crystal  symmetry  case  functional  remark  result
niobium phosphide (NbP)  I4_1md  freestanding 1.17-nm-thick (100)-oriented thin film, 7 monolayers, 300 K, transport along [010]  r2SCAN  not checked against measurements; magnetic here, unlike the bulk, perhaps spuriously; functionals differ widely on its moments  ballistic conductance per unit width G/W 3.98 G₀/nm; ballistic conductance normalised to cross-sectional area 0.263 ×10¹⁵ S/m²; (G_bal/A)/(G_bal/A)_bulk 4.36; bulk-normalized conductivity (CRTA, same τ as bulk) 2.05; G↑/(G↑ + G↓) in the ballistic limit (↑ = majority spin) 55 %
intermetallic RuAl  Pm-3m  freestanding 1.05-nm-thick (110)-oriented thin film, 5 monolayers, 300 K, transport along [001]  PBEsol on rescaled r2SCAN geometries  not checked against measurements; functionals differ widely on its moments  ballistic conductance per unit width at E − EF = -0.2 eV 16.9 G₀/nm; ballistic conductance per unit width at E − EF = -0.1 eV 16.6 G₀/nm; ballistic conductance per unit width at E − EF = +0.1 eV 15.2 G₀/nm; ballistic conductance per unit width at E − EF = +0.2 eV 13.3 G₀/nm